formula; space group; theory; theoretical band gap [eV]
MoO2; Pa-3; LAK; 0.00